Compound  Symmetry  System  Theory  Remark  Result
cinnabar-type mercuric oxide  -  Ta-on-Hg substitution ($\mathrm{Ta_{Hg}}$), x_Ta = 16.7%  HSE06  -  calculated HOMO-LUMO energy gap ΔE$_{HL}$ 0.000 eV
Mo$_{4}$SSe$_{2}$Te$_{5}$  P3m1  neutral F at an interstitial site ($\mathrm{F_{i}}$), cell size N$_{atoms}$ = 36  HISS  doubtful: the run may have ended in a false, metastable or unconverged electronic or spin state  calculated HOMO-LUMO energy gap ΔE$_{HL}$ 0.000 eV; total spin magnetic moment of the cell 0.500 μ_B; highest spin magnetic moment among all atomic sites 1.002 μ_B
BiSb5Se6Te3  P1  neutral Bi interstitial, 30-atom cell  HSE06+D3(BJ)  -  calculated HOMO-LUMO energy gap ΔE$_{HL}$ 0.000 eV
In$_{3}$AlAs$_{2}$Sb$_{2}$  Cm  Se-on-Sb substitution ($\mathrm{Se_{Sb}}$) (site 1 of 4), 1-in-8 replacement  optPBE-vdW  -  calculated HOMO-LUMO energy gap ΔE$_{HL}$ 0.000 eV
CsNbP$_{2}$O$_{8}$  C2/m  N-on-O substitution ($\mathrm{N_{O}}$) (site 1 of 3), 1-in-24 replacement  HSE06  -  calculated HOMO-LUMO energy gap ΔE$_{HL}$ 2.084 eV; total spin magnetic moment of the cell 1 μ_B; highest spin magnetic moment among all atomic sites 0.518 μ_B
BiTaO4  P-1  C substituting for O (site 2 of 8), 6.25% C  PBEsol  -  calculated HOMO-LUMO energy gap ΔE$_{HL}$ 0.312 eV
CdZnO$_{2}$  R3m  -  N12  -  calculated HOMO-LUMO energy gap ΔE$_{HL}$ 0.149 eV
Rb$_{2}$SeF$_{4}$Br$_{2}$  I4/mmm  neutral Br-site vacancy ($\mathrm{V_{Br}}$), cell size N$_{atoms}$ = 36  PBE0  -  calculated HOMO-LUMO energy gap ΔE$_{HL}$ 2.592 eV; total spin magnetic moment of the cell 1 μ_B; highest spin magnetic moment among all atomic sites 0.281 μ_B